Simulation summary

| compound | space group | functional | calculated band gap E_g [eV] |
|---|---|---|---|
| CaSbO2Cl | P21/m | DD-r2SCANH+SOC | 5.49 |